## Sr2ZnWO6 in Fm-3m, #225, mobile holes (h⁺)
HSE06 with spin–orbit coupling results
300 K Seebeck coefficient when doped to 1e+18 carriers per cubic centimeter: 650 uV/K
300 K Seebeck coefficient when doped to 1e+19 carriers per cubic centimeter: 454 uV/K
300 K Seebeck coefficient when doped to 1e+20 carriers per cubic centimeter: 274 uV/K
300 K Seebeck coefficient when doped to 1e+21 carriers per cubic centimeter: 135 uV/K

## Rb2PtI6 in Fm-3m, electrons
r²SCAN with spin–orbit coupling results
remark: The undoped crystal's own electrons and holes change the coefficient by 10 μV/K or more up to 10¹⁹ per cm³ at 600 K and up to 10¹⁹ at 900 K, and the second set's often at heavier doping and lower temperature too. Those values hang on the gap, and on giving electrons and holes the same relaxation time. r2SCAN usually makes a gap too narrow. HSE06 gives these bands a gap of 0.91 eV
300 K Seebeck coefficient when doped to 1e+18 carriers per cubic centimeter: -455 uV/K
300 K Seebeck coefficient when doped to 1e+19 carriers per cubic centimeter: -261 uV/K
300 K Seebeck coefficient when doped to 1e+20 carriers per cubic centimeter: -99 uV/K
300 K Seebeck coefficient when doped to 1e+21 carriers per cubic centimeter: -23 uV/K

## Ba3Sr3As4P2 in P-62m, #189, mobile holes (h⁺)
r²SCAN with spin–orbit coupling results
remark: The undoped crystal's own electrons and holes change the coefficient by 10 μV/K or more up to 10¹⁸ per cm³ at 600 K and up to 10¹⁹ at 900 K, and the second set's often at heavier doping and lower temperature too. Those values, of which some even have their sign reversed, hang on the gap, and on giving electrons and holes the same relaxation time. r2SCAN usually makes a gap too narrow. HSE06 gives these bands a gap of 0.87 eV
300 K Seebeck coefficient when doped to 1e+18 carriers per cubic centimeter: 456 uV/K
300 K Seebeck coefficient when doped to 1e+19 carriers per cubic centimeter: 264 uV/K
300 K Seebeck coefficient when doped to 1e+20 carriers per cubic centimeter: 109 uV/K
300 K Seebeck coefficient when doped to 1e+21 carriers per cubic centimeter: 39 uV/K

## CdGeAsP in I2_12_12_1, #24, mobile holes (h⁺)
HSE06 with spin–orbit coupling results
300 K Seebeck coefficient when doped to 1e+18 carriers per cubic centimeter: 373 uV/K
300 K Seebeck coefficient when doped to 1e+19 carriers per cubic centimeter: 206 uV/K
300 K Seebeck coefficient when doped to 1e+20 carriers per cubic centimeter: 104 uV/K
300 K Seebeck coefficient when doped to 1e+21 carriers per cubic centimeter: 43 uV/K